{"compound": "Pd2Pu", "space_group": "Fd-3m, cubic", "method": "SevenNet-0 (machine-learned potential)", "VRH shear modulus G [GPa]": 10.69, "E_VRH [GPa]": 30.79, "second-order elastic constant C11 [GPa]": 89.42, "second-order elastic constant C12 [GPa]": 83.62, "second-order elastic constant C44 [GPa]": 23.50, "max. Γ phonon freq. (computed cell) [1/cm]": 198.2}
{"compound": "NiO5Ti2", "space_group": "Cmcm, orthorhombic", "method": "SevenNet-l3i5 (machine-learned potential)", "VRH shear modulus G [GPa]": 58.59, "E_VRH [GPa]": 156.8, "Poisson's ratio (Voigt–Reuss–Hill average)": 0.338, "longitudinal wave velocity of the polycrystalline aggregate [km/s]": 7.558, "polycrystalline transverse sound velocity [km/s]": 3.736, "Debye characteristic temperature from elastic data [K]": 551.7}
{"compound": "Ba2Bi2Sn", "space_group": "Cmc21, orthorhombic", "method": "PET-MAD-S 1.6 (machine-learned potential)", "VRH shear modulus G [GPa]": 13.55, "E_VRH [GPa]": 34.59, "Poisson's ratio (Voigt–Reuss–Hill average)": 0.276, "longitudinal wave velocity of the polycrystalline aggregate [km/s]": 2.572, "polycrystalline transverse sound velocity [km/s]": 1.430, "Debye characteristic temperature from elastic data [K]": 137.9}
{"compound": "Co4Cu", "space_group": "R-3m", "method": "SevenNet-0 (machine-learned potential)", "VRH shear modulus G [GPa]": 36.87, "E_VRH [GPa]": 104.7, "second-order elastic constant C11 [GPa]": 347.9, "second-order elastic constant C12 [GPa]": 191.0, "second-order elastic constant C13 [GPa]": 151.4, "second-order elastic constant C33 [GPa]": 294.8}